Computed values

GaMo$_3$Te$_3$ in P6$_3$/m, #176 by r²SCAN+rVV10 → Ga 4s orbital occupancy per atom 1.9, normalized first moment of the occupied Ga 4s projected density of states about E$_F$ -5.22 eV, Ga 4p orbital occupancy per atom 1.2, Mo 4d orbital occupancy per atom 5.2, normalized first moment of the occupied Mo 4d projected density of states about E$_F$ -3.09 eV, Te 5s orbital occupancy per atom 1.7
Sc$_2$AgC in R$\bar{3}$m, #166 by r²SCAN → Sc 3d orbital occupancy per atom 1.7, Ag 4d orbital occupancy per atom 9.8, normalized first moment of the occupied Ag 4d projected density of states about E$_F$ -4.87 eV, C 2p orbital occupancy per atom 3.5, normalized first moment of the occupied C 2p projected density of states about E$_F$ -2.25 eV
Y$_8$P$_3$OS$_4$ in R$\bar{3}$m, #166 by r²SCAN → Y 4d orbital occupancy per atom 1.9, normalized first moment of the occupied Y 4d projected density of states about E$_F$ -3.65 eV, P 3p orbital occupancy per atom 3.9, normalized first moment of the occupied P 3p projected density of states about E$_F$ -3.55 eV, O 2p orbital occupancy per atom 5.0, normalized first moment of the occupied O 2p projected density of states about E$_F$ -5.40 eV
InIrSe$_3$ in P3, #143 by r²SCAN → In 5s orbital occupancy per atom 1.1, normalized first moment of the occupied In 5s projected density of states about the VBM -5.74 eV, In 5p orbital occupancy per atom 1.6, Ir 5d orbital occupancy per atom 7.7, normalized first moment of the occupied Ir 5d projected density of states about the VBM -2.49 eV, Se 4p orbital occupancy per atom 4.4
ScAg$_3$Zn$_4$ in P4/mmm, #123 by r²SCAN → Sc 3d orbital occupancy per atom 2.4, normalized first moment of the occupied Sc 3d projected density of states about E$_F$ -1.66 eV, Ag 4d orbital occupancy per atom 9.8, normalized first moment of the occupied Ag 4d projected density of states about E$_F$ -5.28 eV, Zn 3d orbital occupancy per atom 10, normalized first moment of the occupied Zn 3d projected density of states about E$_F$ -7.66 eV
MoNiRhPt in I$\bar{4}$m2, #119 by r²SCAN → Pt 5d orbital occupancy per atom 8.8, normalized first moment of the occupied Pt 5d projected density of states about E$_F$ -4.38 eV
CaFe$_2$Ge$_2$ in C2/m, #12 by r²SCAN → Fe 3d orbital occupancy per atom 6.7, normalized first moment of the occupied Fe 3d projected density of states about E$_F$ -2.81 eV, Ge 4s orbital occupancy per atom 1.5, normalized first moment of the occupied Ge 4s projected density of states about E$_F$ -9.14 eV, Ge 4p orbital occupancy per atom 3.5, normalized first moment of the occupied Ge 4p projected density of states about E$_F$ -3.12 eV
Sc4As3Te in P63/mmc by r²SCAN → Te 5s orbital occupancy per atom 1.7, normalized first moment of the occupied Te 5s projected density of states about E$_F$ -12.41 eV, Te 5p orbital occupancy per atom 4.7, normalized first moment of the occupied Te 5p projected density of states about E$_F$ -4.05 eV
NaLi$_2$Bi in Fm$\bar{3}$m, #225 by r²SCAN → Bi 6s orbital occupancy per atom 1.7, normalized first moment of the occupied Bi 6s projected density of states about the VBM -10.30 eV, Bi 6p orbital occupancy per atom 4.8, normalized first moment of the occupied Bi 6p projected density of states about the VBM -1.80 eV
CaLa$_2$Co$_4$Ga$_2$ in C2/m, #12 by r²SCAN → Ga 4s orbital occupancy per atom 1.3, normalized first moment of the occupied Ga 4s projected density of states about E$_F$ -6.84 eV, Ga 4p orbital occupancy per atom 2.7, normalized first moment of the occupied Ga 4p projected density of states about E$_F$ -2.51 eV
Mg$_2$Ni$_3$Ge in R$\bar{3}$m, #166 by r²SCAN → Ni 3d orbital occupancy per atom 9.0, normalized first moment of the occupied Ni 3d projected density of states about E$_F$ -1.87 eV, Ge 4s orbital occupancy per atom 1.5, normalized first moment of the occupied Ge 4s projected density of states about E$_F$ -9.73 eV, Ge 4p orbital occupancy per atom 3.5, normalized first moment of the occupied Ge 4p projected density of states about E$_F$ -4.33 eV
Nd$_3$NbO$_7$ in Pnma, #62 by r²SCAN → Nd 5d orbital occupancy per atom 1.2, normalized first moment of the occupied Nd 5d projected density of states about the VBM -2.21 eV, Nb 4d orbital occupancy per atom 2.5, normalized first moment of the occupied Nb 4d projected density of states about the VBM -3.75 eV, O 2p orbital occupancy per atom 4.9, normalized first moment of the occupied O 2p projected density of states about the VBM -1.85 eV
NbNiTeSe in Pmna, #53 by r²SCAN+rVV10 → Te 5p orbital occupancy per atom 4.1, normalized first moment of the occupied Te 5p projected density of states about E$_F$ -3.74 eV, Se 4p orbital occupancy per atom 4.5, normalized first moment of the occupied Se 4p projected density of states about E$_F$ -3.74 eV
Nb$_5$NiRu$_6$ in Immm, #71 by r²SCAN → Nb 4d orbital occupancy per atom 4.0, normalized first moment of the occupied Nb 4d projected density of states about E$_F$ -3.49 eV, Ni 3d orbital occupancy per atom 8.8, normalized first moment of the occupied Ni 3d projected density of states about E$_F$ -1.71 eV, Ru 4d orbital occupancy per atom 7.3, normalized first moment of the occupied Ru 4d projected density of states about E$_F$ -3.23 eV
L21 Co$_2$TiGa by r²SCAN → Ga 4p orbital occupancy per atom 2.8, normalized first moment of the occupied Ga 4p projected density of states about E$_F$ -3.75 eV
La6NbO12 in R-3 by r²SCAN → O 2p orbital occupancy per atom 4.7, normalized first moment of the occupied O 2p projected density of states about E$_F$ -1.41 eV